MS-PBEl predicts that Ti2SiGe [Pm] has a density of states within about 0.4 eV of the Fermi level of 0.460 states/eV per atom.
vdW-DF-C09 predicts that intermetallic La8AgAuAl2 [I4/mmm] (sheared by +4.5% between the [100] and [001] axes) has a density of states within about 0.4 eV of the Fermi level of 1.035 states/eV per atom, an energy relative to the unstrained cell of 5.720 meV/atom and a shear stress of 1.439 GPa.
SOGGA gives the hafnium molybdenum germanide HfMoGe [Pnma] ((010)-plane biaxial strain: +1%) a density of states within about 0.4 eV of the Fermi level of 0.468 states/eV per atom, an energy relative to the unstrained cell of 2.734 meV/atom and a mean in-plane stress, positive in tension of 2.743 GPa.
AM05 predicts that tetragonal PtO has a density of states within about 0.4 eV of the Fermi level of 0.315 states/eV per atom.
SOGGA11 gives intermetallic Y3Zn2CdIn6 [C2/m] (uniaxially strained by +2% along [010]) a density of states within about 0.4 eV of the Fermi level of 0.406 states/eV per atom, an energy relative to the unstrained cell of 1.634 meV/atom and a uniaxial stress, positive in tension of 1.519 GPa.
DFT (PBEsol) predicts that SiC2P4 [Pn-3m] has a density of states within about 0.4 eV of the Fermi level of 0.691 states/eV per atom.
DFT-LDA gives the titanium tantalum vanadium nitride TiTa2V3N6 [P3m1] (in the TiTa2Nb3N6 lattice) a density of states within about 0.4 eV of the Fermi level of 0.426 states/eV per atom and a largest spin moment on one atom of 0.000 μB.
r2SCAN meta-GGA predicts that intermetallic TiPd4 [I4/m] has a density of states within about 0.4 eV of the Fermi level of 0.819 states/eV per atom.
HSE06 hybrid DFT gives intermetallic Ni4CuAgAl2 [Cmmm] a density of states within about 0.4 eV of the Fermi level of 0.257 states/eV per atom, a shear modulus (Hill average) of 63.63 GPa, a Young's modulus (Hill average) of 169.2 GPa, a highest zone-centre vibration of the computed cell of 317.0 cm⁻¹, an energy of mixing from Ni2CuAl and Ni2AgAl in the I4/mmm structure of 9.582 meV/atom and a Poisson's ratio (Hill average) of 0.329.
optB86b-vdW gives intermetallic LaCo [Cmcm] a density of states within about 0.4 eV of the Fermi level of 0.848 states/eV per atom, a spin polarisation near the Fermi level of 0.98 % and a largest spin moment on one atom of 0.740 μB.
HSE06 hybrid DFT gives the hafnium zirconium carbide HfZr2C [C2/c] a density of states within about 0.4 eV of the Fermi level of 0.631 states/eV per atom, a highest zone-centre vibration of the computed cell of 594.6 cm⁻¹ and an energy of mixing from Zr3C and Hf3C in the Immm structure of 7.953 meV/atom.
r2SCAN+rVV10 predicts that the scandium manganese silicide ScMn2Si2 [I4/mmm] has a density of states within about 0.4 eV of the Fermi level of 0.527 states/eV per atom, a spin polarisation near the Fermi level of -17.16 % and a largest spin moment on one atom of 2.409 μB.
SG4 predicts that the hafnium tantalum vanadium carbide Hf2Ta3VC6 [P3m1] has a density of states within about 0.4 eV of the Fermi level of 0.305 states/eV per atom.
SCAN+rVV10 predicts that In2S [P-3m1] (remark: doubtful) has a density of states within about 0.4 eV of the Fermi level of 0.309 states/eV per atom.
r2SCAN+rVV10 gives Ba2Y2AsP [Imma] (on the lattice of Ba2Sc2AsP) a density of states within about 0.4 eV of the Fermi level of 0.805 states/eV per atom.
r2SCAN meta-GGA gives the lanthanum magnesium zinc nitride La2MgZnN [P4/mmm] a density of states within about 0.4 eV of the Fermi level of 0.621 states/eV per atom and a highest zone-centre vibration of the computed cell of 517.8 cm⁻¹.
rev-vdW-DF2 gives pyrite-type PtSb2 ((001)-plane biaxial strain: -2.25%) a density of states within about 0.4 eV of the Fermi level of 0.192 states/eV per atom, an energy relative to the unstrained cell of 18.96 meV/atom and a mean in-plane stress, positive in tension of -6.066 GPa.
vdW-DF-C09 predicts that Ta2Si [I4/mcm] has a density of states within about 0.4 eV of the Fermi level of 0.601 states/eV per atom.
HSE06 hybrid DFT gives the nickel oxide Ni3O4 [Cmmm] (remark: not the ground state; doubtful: it relaxed to a cell whose proportions differ from the given one's by over 8%) a density of states within about 0.4 eV of the Fermi level of 0.384 states/eV per atom.
OFR2 predicts that Al6InSb3As4 [C2/m] has a density of states within about 0.4 eV of the Fermi level of 0.365 states/eV per atom.
SG4 gives HfW2C2 [C2/m] a density of states within about 0.4 eV of the Fermi level of 0.421 states/eV per atom.
HSE06 hybrid DFT gives InAlB2Sb3P [Pmm2] a density of states within about 0.4 eV of the Fermi level of 0.109 states/eV per atom and an energy of mixing from InAlB2P4 and InAlB2Sb4 in the Pmm2 structure of 40.17 meV/atom.
SG4 predicts that Al4Ga3InLa2Ba2 [I4mm] has a density of states within about 0.4 eV of the Fermi level of 0.722 states/eV per atom.
DFT (PBEsol) predicts that intermetallic SmAg2In [I4/mmm] has a density of states within about 0.4 eV of the Fermi level of 2.306 states/eV per atom and a largest spin moment on one atom of 5.432 μB.